Calculated properties

Within rev-vdW-DF2, the loss of one H atom from adsorbed HCOOH to the Ir(111) surface, leaving HCOO* and H*, at a PF$_{3}$ precoverage of 2.9 per nm² (in-plane cell area 1.03 nm²) (remark: not checked against measurements) is found to have an energy of reaction with all species adsorbed separately of -0.55 eV.

Within optB88-vdW//rev-vdW-DF2, the surface dissociation step H$_{2}$(ad) → 2 H(ad) on rhodium(211) with a pre-existing oxygen coverage of 7.5 atoms per nm² (in-plane cell area 1.07 nm²) (remark: not checked against measurements) is found to have an energy of reaction with all species adsorbed separately of -0.27 eV.

Within optB88-vdW//rev-vdW-DF2, the elementary step *HfHNCl → *HfHCl + *N on the Hf/N-terminated (100) facet of HfN (remark: this method puts whole depositions too far uphill) is found to have an energy of reaction with all species adsorbed separately of 2.47 eV.

the reaction H2O* → OH* + H* on Ru(0001) precovered with 2.9 PF3 per nm² (1.02 nm² cell) was studied in rev-vdW-DF2 (remark: not checked against measurements), where its energy of reaction with all species adsorbed separately equals -0.37 eV.

Within rev-vdW-DF2, the reaction Al(CH3)3* → Al(CH3)2* + CH3* on Al/Ni-terminated NiAl(110) precovered with 5.3 CH3 per nm² (0.94 nm² cell) (remark: this method puts whole depositions too far uphill) is found to have an energy of reaction with all species adsorbed separately of -0.25 eV.